compound & symmetry & functional & computed band gap [eV] \\
\hline
Mg2InSbN4 & Pmn21 & HSE06 & 2.28 \\
Ba3CdNb2O9 & P-3m1 & DD-RSH-CAM with spin-orbit coupling & 5.55 \\